DFT results

formula & space group & system & functional & remark & result & experiment \\
\hline
samarium copper oxide SmCuO₃ & Pnma & double counting: following, kelvin: 600 & PBEsol+DMFT at 600 K, paramagnetic & 4f levels left out; 4f moments left out & Eg (DMFT, paramagnetic) 0.0 eV; m*/m_DFT from DMFT 1.3; Sommerfeld coefficient γ per formula unit from DMFT 2.9 mJ/(mol K²); maximum persistent local magnetic moment along one axis in the paramagnetic state (DMFT) 0.1 μ_B; maximum instantaneous local moment along a single axis (DMFT) 0.94 μ_B & - \\
C15 TaV2 & Fd-3m & double counting: fixed, kelvin: 600 & PBEsol+DMFT at 600 K with a fixed double counting, paramagnetic & - & Eg (DMFT, paramagnetic) 0.0 eV; m*/m_DFT from DMFT 1.1; Sommerfeld coefficient γ per formula unit from DMFT 16.8 mJ/(mol K²); maximum persistent local magnetic moment along one axis in the paramagnetic state (DMFT) 0.2 μ_B; maximum instantaneous local moment along a single axis (DMFT) 1.85 μ_B & TaV2 (C-15, Fd-3m): band gap = 0 eV (a metal, no gap) \\
hafnium manganese silicide HfMnSi & P-62m & double counting: fixed, kelvin: 600 & PBEsol+DMFT at 600 K with a fixed double counting, paramagnetic & - & Eg (DMFT, paramagnetic) 0.0 eV; m*/m_DFT from DMFT 3.4; Sommerfeld coefficient γ per formula unit from DMFT 37.5 mJ/(mol K²); maximum persistent local magnetic moment along one axis in the paramagnetic state (DMFT) 1.8 μ_B; maximum instantaneous local moment along a single axis (DMFT) 2.58 μ_B & - \\
intermetallic FeCoIrAl & F-43m & double counting: fixed, kelvin: 600 & PBEsol+DMFT at 600 K with a fixed double counting, paramagnetic & - & Eg (DMFT, paramagnetic) 0.0 eV; maximum persistent local magnetic moment along one axis in the paramagnetic state (DMFT) 2.7 μ_B; maximum instantaneous local moment along a single axis (DMFT) 2.92 μ_B & - \\